Computed values

* Cr5Te4Se4 (C2/m, no. 12): DFT (r2SCAN) average Cr Bader charge 1.10 e, average Te Bader charge -0.56 e, average Se Bader charge -0.82 e
* AgFe2Mo3O12 (P-1, no. 2): r2SCAN+U main component Vzz of the EFG tensor at Ag 5.95 ×10²¹ V/m², ηQ(Ag) 0.63
* Ti2NbP2 (P4/mbm, no. 127): DFT (r2SCAN) worst-axis ρ0λ 16.6 ×10⁻¹⁶ Ω m²
* CrNi6Al (P4/mmm): DFT (r2SCAN) shear modulus G 97.0 GPa, E 251 GPa, Poisson ratio 0.29, D_calc 8.19 g/cm^3, modulus of hydrostatic compression 199 GPa, universal anisotropy factor AU 1.3